r2SCAN run on Li₃(SO₄)Cl [P4/nmm] finished: ρ_calc = 2.53 g/cm³, energy relative to competing phases = 20 meV per atom, cohesive energy = 4.29 eV atom⁻¹
HSE06 run on K₂Ca(CN₂)₂ [P-4] finished: average volume per atom = 21.9 Å^3/atom
Quantum ESPRESSO (PBE, equivalent core) run on H₂N-Si(NH)-Si-H dimer configuration finished: N 1s core-level shift = 0.23 eV, Si 2p binding energy shift of the left atom = 0.91 eV
r2SCAN run on La7Ni9 [Pm-3m], (110) surface, no spin finished: surface energy γ = 0.69 J/m²
r2SCAN run on Na₂CaSb₄O₁₂ [R-3] finished: ρ_calc = 5.08 g/cm³, energy relative to competing phases = 2 meV per atom, cohesive energy = 4.47 eV atom⁻¹
HSE06 run on RbLuSe₂ [P6₃/mmc] finished: calculated lowest direct bandgap = 3.61 eV
r2SCAN run on Al₂As₂O₇ [Cm], spin polarisation off finished: average volume per atom = 10.9 Å^3/atom
r2SCAN run on Nb₂MoB₆ [P6/mmm] finished: heat of formation = -0.60 eV atom⁻¹
HSE06 run on La₂Pr₂O₄Se₃ [Amm2] finished: heat of formation = -2.94 eV atom⁻¹
r2SCAN+rVV10 run on CsPd₃Te₂(01-12) surface [R-3m] finished: electron work function = 4.39 eV
optB86b-vdW run on Li₂SeO₃ [C2/m] finished: heat of formation = -1.68 eV atom⁻¹; vs lab value: Li2SeO3 (phase not stated): formation enthalpy -1031.8 kJ/mol, or -1.7823 eV/atom (298 K, solution calorimetry)
r2SCAN run on scandium oxyfluoride(011) surface [Fddd], same orientation, cut at a different position (remark: may be polar) finished: surface energy γ = 1.22 J/m²
r2SCAN run on BC₂N [R3m] finished: heat of formation = -0.40 eV atom⁻¹
r2SCAN+rVV10 run on B2 ruthenium monosilicide finished: heat of formation = -0.67 eV atom⁻¹; vs lab value: RuSi (phase not stated): formation enthalpy -67 kJ/mol (298 K)
RPBE run on Pt3Ge [I4/mcm], (101) surface finished: DFT-RPBE adsorption energy E_ads of H = -0.41 eV, DFT-RPBE adsorption energy E_ads of S = -1.05 eV, difference in energy of adsorption (H minus S) at the GGA-RPBE level = 0.64 eV
HSE06 run on KLa₂PTe₂ [P-3m1] finished: calculated lowest direct bandgap = 1.69 eV